Computed values

## Ag₂Al in Cm, monoclinic, neutral Al on the Ag site (site 4 of 4), 36-atom supercell, Al-rich conditions
DFT (r2SCAN) results
formation energy E_f: 0.05 eV

## Rh₂MoO₆ in P4₂/mnm, tetragonal, neutral O self-interstitial, pure-element reservoirs, 36-atom supercell
hybrid DFT (HSE06) results
remark: doubtful: it includes the strain energy of another functional's geometry
formation energy E_f: 2.69 eV

## In₃PAs₂ in P-3m1, trigonal, neutral As self-interstitial, pure-element reservoirs, 24-atom supercell
hybrid DFT (HSE06) results
remark: doubtful: it includes the strain energy of another functional's geometry
formation energy E_f: 1.50 eV

## MgCd₃Te₄ in I-42m, tetragonal, neutral missing Te atom, pure-element reservoirs, 32-atom supercell
DFT (r2SCAN) results
formation energy E_f: 3.15 eV

## Rb₂GeAs₂ in Ibam, orthorhombic, neutral Rb self-interstitial, pure-element reservoirs, 30-atom supercell
DFT (r2SCAN) results
formation energy E_f: 1.00 eV

## KGeH₃ in Pmn2₁, orthorhombic, neutral missing K atom, pure-element reservoirs, 40-atom supercell
hybrid DFT (HSE06) results
remark: doubtful: it includes the strain energy of another functional's geometry
formation energy E_f: 3.23 eV

## LiCrBr₄, neutral missing Cr atom in a sheet, pure-element reservoirs, 36-atom supercell
r²SCAN+rVV10 results
remark: doubtful: it includes the strain energy of another functional's geometry
formation energy E_f: 6.22 eV

## Sr₂Zn₃SnGe₄ in P-4m2, tetragonal, neutral Sr on the Zn site (4-fold site), pure-element reservoirs, 30-atom supercell
GAM results
remark: doubtful: it includes the strain energy of another functional's geometry
formation energy E_f: 1.04 eV

## PbCdS₂ in P1, triclinic, neutral missing S atom (site 6 of 6), pure-element reservoirs, 24-atom supercell
r²SCAN+rVV10 results
formation energy E_f: 2.82 eV

## Mn₃PtN in P-4m2, tetragonal, neutral Pt on the Mn site (site 2 of 2), pure-element reservoirs, 40-atom supercell
MACE-MPA-0 (machine-learned potential) results
formation energy E_f: 1.30 eV

## Y3Al2 in P4/mbm, neutral Y vacancy (6-fold site), 30-atom cell, Y-rich
DFT (r2SCAN) results
formation energy E_f: 3.38 eV

## In8P3As4Sb in R3m, neutral In vacancy (site 8 of 8), 48-atom cell, from the pure elements
DFT (PBEsol) results
remark: doubtful
formation energy E_f: 3.97 eV